According to HSE06, YSc2Pd4Zn (11-20) [R-3m] (9.1 Å thin film) has a D(E) averaged from about 0.2 eV below to about 0.2 eV above E_F of 0.487 states/eV per atom.